Computed values

IrCu(110) surface [P4/nmm, #129], 7.7 Å film; PBEsol; surface energy: 2.8 J/m²
BaAgSbSe3(110) surface [P2_1/m, #11], 11.3 Å film; rev-vdW-DF2 (remark: doubtful: it includes the strain energy of another functional's geometry); surface energy: 0.5 J/m²
CoCu2(001) surface [I4/mmm, #139], 22.0 Å film; PBEsol; surface energy: 1.8 J/m²
ScAlGe [C2/m], (100) surface, 12.3 Å film; HSE06 (remark: doubtful: it includes the strain energy of another functional's geometry); surface energy: 1.0 J/m²